Calculations on Rh2AgCu3 (No. 123) with PBEsol+DMFT yield a maximum dynamically screened moment of a d shell in the paramagnetic state of 0.277 μ_B, a max. instantaneous d moment of 1.217 μ_B and a mass enhancement factor of 1.295. With r²SCAN+SOC, we obtain for a neutral Ru monovacancy (next to 2 Nb, 2 Ta and 4 Ti) in Ti3Ta2NbRu6 (No. 139) (24-atom cell, from the pure elements) (remark: doubtful: it includes the strain energy of another functional's geometry) a formation enthalpy of 1.67 eV. With v2-sregTM, we obtain for La4PdAg3 (No. 123) an electronic DOS in a window of about ±0.2 eV centered on the Fermi energy of 1.195 states/eV per atom. Calculations on ZnCd3Ta2N6 (No. 12) with r2SCAN yield a CBM effective mass of 0.67 m_e. With HSE06, we obtain for a neutral Se monovacancy (site 2 of 3) in a sheet of In4S2Se3Te (20-atom cell, from the pure elements) a formation enthalpy of 1.58 eV. Calculations on Zr incorporated on the Hf sublattice in HfAt4 (No. 2) (1 in 6) with rVV10 yield a substitution energy E_sub of -0.26 eV. With BEEF-vdW, we obtain for Br incorporated on the Se sublattice in CsCo2Se2 (No. 139) (1 in 10) an electronic DOS in a window of about ±0.4 eV centered on the Fermi energy of 0.828 states/eV per atom, a near-EF spin polarization of 12.81 %, a net spin magnetic moment per cell of 10.6 μ_B and a largest on-site spin moment of 1.281 μ_B. Calculations on the Ag2ClBr(110) surface (No. 122) (6.4 Å film) with HSEsol (remark: doubtful: it includes the strain energy of another functional's geometry) yield an E_surf of 0.13 J m-2.